Computed values

With DFT-r2SCAN, we obtain for cubic TiTa₂Mo intermetallic (space group Fm3̄m) an average volume per atom of 17.0 Å³/atom. With DFT-PBEsol, we obtain for tetragonal LaMnSiN (space group P4/nmm) (-1.2% [001] uniaxial strain) a mean transverse strain ε_trans of 0.372 %. With TM, we obtain for Pt2ZnGa2 (space group P-3m1) a D(E) averaged from about 0.2 eV below to about 0.2 eV above EF of 0.288 states/eV per atom. Calculations on trigonal Pb₅CdSeTe₅ (space group P3m1) (-1.6% biaxial strain parallel to (0001)) with DFT-HSE06 yield a me* of 0.20 m0. Calculations on 8H-carborundum (-2.4% biaxial strain parallel to (112̄0)) with GFN1-xTB (tight binding) yield a hole conductivity effective mass (directional harmonic mean) of 0.852 m0, a strain energy Es of 18.85 meV per atom and an average in-plane normal stress (+ tensile, − compressive) of -11.40 GPa. Experimentally, unstrained SiC (alpha, wurtzite, P63mc) has a hole mass of 1 m_e (300 K). Calculations on triclinic BiAs₇O₁₂ (space group P1) with SevenNet-l3i5+D3(BJ) (machine-learned potential) yield an average volume per atom of 14.8 Å³/atom. With GLLB-SC, we obtain for monoclinic Sc₂Ga₄AlInO₁₂ (space group C2) (+2% [100] uniaxial strain, lateral dimensions fixed) (remark: doubtful: the differences between the cells may be largely numerical noise or rounding) a hole conductivity effective mass (directional harmonic mean) of 2.975 m0. With DFT-r2SCAN, we obtain for cubic PtSTe (space group F4̄3m) a calculated Eg (direct) of 0.984 eV. Calculations on rhombohedral LaInTeSe (space group R3m) with DFT-PBEsol yield a hole conductivity effective mass (directional harmonic mean) of 0.231 m0. Calculations on Ca2NbN3 (space group C2/c) with DFT-r2SCAN (remark: doubtful) yield a me* of 1.08 m0. With EAM (force field), we obtain for tetragonal CoAg₆Al intermetallic (space group P4/mmm) (remark: not the ground state) a bulk elastic modulus of 112 GPa. With DFT (LDA), we obtain for rhombohedral Ag₂HfSeO₆ (space group R3) (remark: doubtful: it includes the strain energy of another functional's geometry) an enthalpy of formation of -1.42 eV per atom. Calculations on monoclinic W₂Pt₂AlCu intermetallic (space group P2₁/m) (-1% biaxial strain parallel to (001)) with DFT-r2SCAN yield a largest W–ligand distance in the first coordination shell of 2.972 angstrom and an εzz (z normal to the (001) plane) of 1.133 %. Calculations on VS2 (space group P63mc) with r2SCAN+D3(BJ) yield an average volume per atom of 17.0 Å³/atom. With DFT-r2SCAN, we obtain for tetragonal IrGa₄Al intermetallic (space group I4/mcm) (-1.2% biaxial strain parallel to (001)) an average volume per atom of 16.3 Å³/atom. Calculations on Pd8Ni3Pt (space group P1) (+1.6% uniaxial strain along [100]) with DFT-HSE06 yield a D(E) averaged from about 0.4 eV below to about 0.4 eV above EF of 0.393 states/eV per atom, a spin polarisation near the Fermi level of -35.43 % and a largest atomic spin magnetic moment of 1.471 μB.